Simulation summary

When Cs2InBiI6 (R-3, no. 148) is calculated with optB88-vdW, the theoretical direct band gap is 0.798 eV.
When BaAl$_2$Se$_4$ (No. 87) is calculated with MACE-MPA-0 (machine-learned potential), the E$_{form}$ is -1.26 eV atom⁻¹.